(1 2 1) Hf₃Ge surface (space group #86) / r²SCAN / surface energy γ 2.11 J m-2
(1 0 0) InOs₄Sc₅ surface (space group #83) / r²SCAN / surface energy γ 1.81 J m-2
(0001) Mg₂Sr₆Sb₂Te₅ surface (space group #164) / r2SCAN+rVV10 / surface energy γ 0.67 J m-2
(0001) K₂Br surface (space group #194) / r²SCAN / surface energy γ 0.21 J m-2
(2 1 1) Pd₂Er₂O₇ pyrochlore surface / r²SCAN (remark: may be polar) / surface energy γ 2.17 J m-2
Hf2Zn2GeSi (space group C2/m), (112) surface / r²SCAN / surface energy γ 1.11 J m-2
(1 0 0) A15 SnMo₃ surface (space group #223) / r²SCAN / surface energy γ 2.09 J m-2
(1 0 0) Al₄CuNa₃O₈ surface (space group #1) / r²SCAN / surface energy γ 1.37 J m-2
WTeSe (space group P63mc), (10-13) surface / r2SCAN+rVV10 (remark: may be polar) / surface energy γ 0.91 J m-2
(112̄0) SnPdRhHf₂As surface (space group #160) / r²SCAN / surface energy γ 1.79 J m-2
(2 0 1) Cd₃MgGeS₆ surface (space group #9) / r²SCAN / surface energy γ 0.46 J m-2
TaWPt2 (space group P4/mmm), (001) surface / r²SCAN / surface energy γ 2.76 J m-2
(3 3 1) Ru₄WSc₂Lu surface (space group #227) / r²SCAN / surface energy γ 2.39 J m-2
Zr2Be17 (space group R-3m), (10-14) surface / r2SCAN+rVV10 / surface energy γ 3.00 J m-2
(1 1 1) Sr₂BaGeO₅ surface (space group #140) / r²SCAN / surface energy γ 1.03 J m-2
GaAs (space group P42/mnm), (201) surface / r²SCAN / surface energy γ 0.62 J m-2 [measured: GaAs (F-43m): surface energy 0.76 J/m² ((110) face, fracture surface energy)]
(1 0 0) AlCuNi₂ surface (space group #139), spin-unpolarized / r²SCAN / surface energy γ 2.25 J m-2
(2 1 1) V₂₆Th surface (space group #229) / r²SCAN / surface energy γ 2.41 J m-2
(1 0 0) SnInPd surface (space group #216) / r²SCAN / surface energy γ 0.94 J m-2
ReSeS (space group P-1), (001) surface / r2SCAN+rVV10 / surface energy γ 0.18 J m-2
(21̄1̄1) V₃CuPb₄O₁₂ surface (space group #147) / r²SCAN (remark: perhaps lowered by a distortion) / surface energy γ 0.34 J m-2
(1 0 0) Sn₄Fe surface (space group #123) / r²SCAN / surface energy γ 0.55 J m-2
(1 0 1) MgNaSCl surface (space group #62) / r²SCAN / surface energy γ 0.30 J m-2
Cd6ZnSb2Te4 (space group C2), (106) surface / r2SCAN+rVV10 / surface energy γ 0.43 J m-2
CsIr2Si2 (space group I4/mmm), (001) surface / r²SCAN / surface energy γ 0.35 J m-2
(202̄1) Fe₄HfSc surface (space group #186) / r²SCAN / surface energy γ 2.35 J m-2
(1 0 1̄) NiTi₃Si₃ surface (space group #12), spin-unpolarized / r²SCAN / surface energy γ 2.21 J m-2
GdScO3 (space group Pnma), (121) surface / r²SCAN / surface energy γ 1.34 J m-2
CaThGe3O9 (space group R-3), (10-11) surface / r²SCAN / surface energy γ 1.08 J m-2
Mn2FeRh4Sb (space group I41/amd), (110) surface / r²SCAN / surface energy γ 1.63 J m-2
Li3Al3SiTe4Se4 (space group P2), (110) surface / r2SCAN+rVV10 / surface energy γ 0.52 J m-2
(1 7 0) La₃Si surface (space group #63) / r²SCAN / surface energy γ 0.85 J m-2